First-principles data

Task: estimate the HSE12s result for Na on the Sr site in SrPt4Ga2Al (R-3m, no. 166) (sublattice concentration 1/4).
Answer: N(E) within ~0.4 eV of EF 0.308 states/eV per atom

Q: What does GGA-PBEsol give for Pd on the Ge site in half-Heusler TiPtGe (sublattice concentration 1/8)?
A: The substitution energy is 2.6 eV.

Q: What does LDA give for Sn on the Ga site (site 2 of 2) in Ga3BP4 (P-4m2, no. 115) (sublattice concentration 1/12) (remark: doubtful)?
A: The net spin magnetisation per cell is 0.123 Bohr magnetons and the maximum local spin moment is 0.026 Bohr magnetons.

Q: What does HSE06 give for Co on the Zr site in scheelite-type zirconium germanate (25% Co doping)?
A: The calculated largest energy gap near the Fermi level is 3.056 eV, the calculated HOMO-LUMO energy gap ΔEHL is 1.631 eV, the net spin magnetisation per cell is 5 Bohr magnetons and the maximum local spin moment is 3.362 Bohr magnetons.